According to r²SCAN+rVV10, the band of the O-H stretch of OH bonded to Hf and Si (one mode per cell) at the reacting site after the step Hf-O-H* + Zr(NMe2)4 → Hf-O-Zr(NMe2)3* + HNMe2 (earlier: HfCl4 binds at O-H and loses Cl as HCl, then H2O replaces the grafted group's Cl with OH, releasing HCl (three times)) on α-cristobalite SiO2(101) with 4.9 single silanols per nm² (1.6 nm² cell) (remark: not checked against measurements; the product may have lower forms) has an infrared intensity per cell for polarization perpendicular to the surface of 16 km/mol.